barium metatantalate in Fm-3m | DFT (r2SCAN) | ΔE_f: -3.21 eV/atom
Ba5Sb2O2 in Cmmm | DFT (r2SCAN) | ΔE_f: -1.97 eV/atom
copper peroxide in Pbca | r2SCAN+U | ΔE_f: -0.42 eV/atom
CuInTe2 in P41212 | r2SCAN+rVV10 | ΔE_f: -0.26 eV/atom [experiment: CuInTe2 (I-42d): formation enthalpy = -107.1 kJ/mol, or -0.2775 eV/atom]